Calculated properties

the gas-phase dissociative ionization e⁻ + Ti(NMe2)(OH)3 → Ti(OH)3 + NMe2⁺ (rearranged) + 2 e⁻ was studied in ωB97M-V//ωB97X-D3(BJ) (remark: not checked against measurements), where its thermochemical threshold Eth(0 K) equals 8.61 eV.

Within rev-vdW-DF2, the Hf monomer on monolayer MoTe2 (remark: the same calculation in r2SCAN+rVV10 missed its lab check on barriers; the adatom is metastable, as it's lower once it enters or rearranges the surface; assumes that the spin changes freely along the path) is found to have a ΔE_hop, easy direction of 0.648 eV.

A Ga atom (bonded to 4 O; 3.13 Å from the defect) at interstitial H (charge -1; as a hydroxyl; nearest metals Zn at 2.3 Å, Ga at 2.5 Å, In at 2.7 Å, In at 3.0 Å and Ga at 3.1 Å) in amorphous multicomponent oxide with In, Ga and Zn cations in a mole ratio of 2:3:1 was studied in LAK on r2SCAN geometries (remark: such values missed their lab check; a learned potential made the glass; it may ionize in a larger cell; metals trap two of the electrons, and in HSE06 such forms are almost never as stable as charge +1; includes a lasting rearrangement of the glass), where its NQCC C_Q for Ga-71 equals 22.3 MHz.

Within optB88-vdW on rev-vdW-DF2 geometries, an ordered monolayer of the carboxylic acid C7H5F9O2 (R-COOH → RCOO* + H*, R = 1H,1H,2H,2H-perfluorohexyl, H* on a surface anion) on bare wurtzite ZnO(10-10) (remark: not checked against measurements; a small difference, which magnifies errors) is found to have an energy change per molecule added on taking the packing density from 1.99 to 2.39 per nm² (negative if energy is released) of -2.1 eV and an energy change per molecule added on taking the packing density from 2.39 to 2.98 per nm² (negative if energy is released) of -3.5 eV.

The complex formed by interstitial H and P replacing N in hexagonal gallium(III) nitride (spin state with total moment 1 μB for defect charge 0 and 0 μB for defect charge -1, metastable form of the defect at charge 0) was studied in HSE06 (remark: one charge is never the lowest (negative U); such values missed their lab check), where its reorganization energy in charge state 0, from the optimized geometry of charge state -1 equals 0.63 eV, its Huang–Rhys factor S for relaxation in charge state 0 from the geometry of charge state -1 equals 15, its effective phonon energy ħΩ in charge state 0, along the 0/-1 configuration coordinate equals 36 meV, its reorganization energy in charge state -1, from the optimized geometry of charge state 0 equals 0.95 eV, its Huang–Rhys factor S for relaxation in charge state -1 from the geometry of charge state 0 equals 19 and its effective phonon energy ħΩ in charge state -1, along the 0/-1 configuration coordinate equals 47 meV.

An O atom (bonded to 2 In, 1 Ga and 1 Zn at 1.86 to 2.44 Å) in amorphous multicomponent oxide with In, Ga and Zn cations in a mole ratio of 1:1:2 (defect-free, melt-quenched sample 7) was studied in r2SCAN with semicore states (remark: such values missed their lab check; a learned potential made the glass; the sign means little, as η is near 1), where its ¹⁷O quadrupolar coupling constant C_Q equals 2.68 MHz.

An O atom (bonded to 3 In and 1 Zn; 3.96 Å from the defect) at an O vacancy (charge +2; the missing O was bonded to 4 In; nearest metals In at 1.7 Å, In at 2.5 Å, In at 2.7 Å, In at 2.7 Å and Zn at 3.5 Å) in a-InZnO (In:Zn = 1:1) was studied in r2SCAN (remark: not checked against measurements; a learned potential made the glass; the structure isn't a minimum in HSE06; without the cell's charged background, about 0.2 eV higher per unit of positive charge; with the core hole its sign may differ), where its O 1s binding energy shift without final-state effects, relative to the O average in the defect-free film equals 0.68 eV and its initial-state chemical shift of the O 1s XPS binding energy from the same atom's defect-free value equals 0.33 eV.

Within PBEsol, decohesion at a (0001) layer of interstitial fluorine atoms in Co (cobalt) (P63/mmc) (F coverage 4.78 atoms nm⁻² or 1 per 4 primitive 1×1 cells, no net cell charge, cleavage through a 1.98 Å interlayer gap) is found to have a decohesion stress at 2.2 Å opening without atomic relaxation of 2.20 GPa.

single hydrogen atom at an oxygen vacancy site in amorphous Al-Sn-Zn oxide, cation ratio Al:Sn:Zn = 1:2:4 was studied in r2SCAN (remark: a learned potential made the glass; not checked against measurements; leaves out levels buried in the valence band; some of its traps are shallow in r2SCAN, and may ionise in a larger cell), where its inter-site standard deviation of the occupied defect-state Kohn-Sham eigenvalue, charge -1 equals 0.19 eV.

gaseous Ag(C2H4) (name: (ethylene)silver) was studied in G0W0@ωB97X-D3(BJ)//ωB97X-D3(BJ) (remark: not checked against measurements), where its negative of the energy of occupied level 7 relative to vacuum, counted from the highest, degenerate levels grouped equals 12.2 eV, its negative of the energy of occupied level 8 relative to vacuum, counted from the highest, degenerate levels grouped equals 13.7 eV, its negative of the energy of occupied level 9 relative to vacuum, counted from the highest, degenerate levels grouped equals 15.5 eV, its negative of the energy of occupied level 10 relative to vacuum, counted from the highest, degenerate levels grouped equals 16.9 eV, its negative of the energy of occupied level 11 relative to vacuum, counted from the highest, degenerate levels grouped equals 20.2 eV and its negative of the energy of occupied level 12 relative to vacuum, counted from the highest, degenerate levels grouped equals 25.2 eV.

NbN (niobium mononitride) (Fm-3m) (uniaxial tension along [111] superimposed on a constant hydrostatic pressure of 8 GPa, other stress components relaxed, stress and strain relative to the hydrostatic state) was studied in r2SCAN (remark: in r2SCAN the structure is unstable, or nearly so, even before it's strained), where its d(Nb–N) of the most stretched bond at tensile strain ε = 37.5% equals 2.381 angstrom, its d(Nb–N) of the most stretched bond at tensile strain ε = 40% equals 2.403 angstrom, its d(Nb–N) of the most stretched bond at tensile strain ε = 42.5% equals 2.424 angstrom, its d(Nb–N) of the most stretched bond at tensile strain ε = 45% equals 2.446 angstrom, its d(Nb–N) of the most stretched bond at tensile strain ε = 47.5% equals 2.468 angstrom and its d(Nb–N) of the most stretched bond at tensile strain ε = 50% equals 2.490 angstrom.

Within DD-r2SCAN, the complex formed by Nb replacing Zr and F replacing O in monoclinic zirconium dioxide (charge-state-specific ground-state geometry) (remark: the supercell may bias an open shell's anisotropy; not checked against measurements) is found to have a biaxial strain coefficient of the formation energy, (001) plane, tensile strain positive, charge state q = 0 of 4 meV/% and a strain derivative of the defect formation energy under uniaxial tension along [100], charge state 0 of -26 meV/%.